CHf2Si (space group P63/mmc, hexagonal) by HSE06 => C33 323.7 GPa, C44 131.6 GPa, Poisson's ratio (Voigt–Reuss–Hill average) 0.221, polycrystalline longitudinal elastic wave velocity vl 5.557 km/s, transverse sound velocity vt of the polycrystalline aggregate 3.325 km/s, Debye temperature derived from elastic moduli 439.9 K
Nb2Ru3Sn2 (space group R3m, rhombohedral) by GW (G0W0 from HSE06) => theoretical lowest direct band-gap energy E_dir 1.051 eV
AlGaInN5Sc2 (space group Cm, monoclinic) by r2SCAN => average high-frequency dielectric constant 7.566, directionally averaged long-wavelength refractive index 2.751
K4Pd2SeTe3 (space group Cm, monoclinic) by PBEsol (remark: doubtful) => effective mass of electrons 0.39 m_e
CaEuSn4 (space group P2/m) by HSE06 => DOS within ~0.4 eV of EF 0.113 states/eV per atom, spin polarization P close to the Fermi level 13.27 %, highest Gamma-point phonon wavenumber of the calculated cell 171.9 cm⁻¹, largest local magnetic moment (spin contribution) 7.006 μB, enthalpy of mixing ΔH_mix from the P-3m1 end members CaSn2 and EuSn2 -0.686 meV atom⁻¹
InIr2Ti (space group P4/mmm, tetragonal) by PET-OMat-S (machine-learned potential) => formation energy -0.46 eV per atom
eta-N2Ti3 (space group R-3m, rhombohedral) by PBEsol => C33 423.3 GPa, C44 63.07 GPa, direction-averaged Drude plasma frequency 2.497 eV, basal-plane Drude plasma energy ħω_p 2.311 eV, ħω_p,c 2.833 eV, (ρλ)_avg over directions 22.10 10⁻¹⁶ Ω m²
Al2As5BGa2 (space group R3m, rhombohedral), +0.5% biaxial strain in the (10-10) plane by r²SCAN+rVV10 => theoretical electronic band gap 0.38 eV